First-principles data

formula	space group	method	calculated least direct gap [eV]
Hg5Cd5Te2S8	P2_1, #4	HSE06	0.98